Computed values

Calculations on trigonal Rb3NaCu2F9 (P-3m1, trigonal) with DFT-r2SCAN yield a maximum spin moment within an atomic sphere of 0.98 μB. With r²SCAN+rVV10, we obtain for monoclinic Cu2MnSnTeSe3 (Cm, monoclinic) a maximum spin moment within an atomic sphere of 4.23 μB. Calculations on Ca2Co12Si7 (P-6) with DFT-r2SCAN yield a maximum spin moment within an atomic sphere of 1.22 μB. With r²SCAN+U, we obtain for trigonal InCrTeO6 (P-31c, trigonal) a maximum spin moment within an atomic sphere of 2.41 μB. With r²SCAN+U, we obtain for CrTaNbO6 (P42nm) a maximum spin moment within an atomic sphere of 2.52 μB and a stabilization energy of the best altermagnetic state over the best competing magnetic state of -0.2 meV per magnetic atom. Calculations on monoclinic gadolinium orthoniobate (P2/c, monoclinic) with DFT-r2SCAN yield a maximum spin moment within an atomic sphere of 6.88 μB. Calculations on monoclinic Ti2Mn4Ga3 (C2/m, monoclinic) with DFT-r2SCAN yield a maximum spin moment within an atomic sphere of 3.50 μB. Calculations on tetragonal CrMn2AlC (P4/mmm, tetragonal) with DFT-r2SCAN yield a maximum spin moment within an atomic sphere of 2.84 μB. Calculations on cubic Co3CrSe4 (P-43m, cubic) with DFT-r2SCAN yield a maximum spin moment within an atomic sphere of 2.63 μB. With DFT-r2SCAN, we obtain for orthorhombic Zr6FeNi (Amm2, orthorhombic) a maximum spin moment within an atomic sphere of 1.78 μB. Calculations on rhombohedral TlGdSeS (R3m, rhombohedral) with r²SCAN+rVV10 yield a maximum spin moment within an atomic sphere of 6.97 μB. Calculations on MnBe2 (P63/mmc) with DFT-r2SCAN yield a maximum spin moment within an atomic sphere of 3.08 μB and a stabilization energy of the best altermagnetic state over the best competing magnetic state of -177 meV per magnetic atom.